Simulation summary

r²SCAN+rVV10 run on HNMe2 adsorbed on bare anatase TiO2(001), molecular adsorbate, areal density 0.78 nm⁻² (remark: the real surface's reconstruction is left out; the surface is metastable, as it has a lower form; a bond of the surface opens) finished: shortest N_ads–Ti_surf bond distance = 2.12 Å, shortest H-bond distance r(H···O), adsorbate N-H donor = 1.57 Å, largest N-H bond length change upon adsorption = 0.044 Å, largest C-N bond length change upon adsorption = 0.024 Å, largest C-H bond length change upon adsorption = -0.010 Å